Simulation summary

We ran PBEsol on AsO2 (space group C2/c, monoclinic) and found that its density is 5.633 g/cm³, its mean distance to the nearest neighbour is 1.857 Å, its lattice constant a is 11.34 Å, its lattice constant b is 4.510 Å, its lattice constant c is 5.064 Å and its β of the conventional cell is 103.2 °.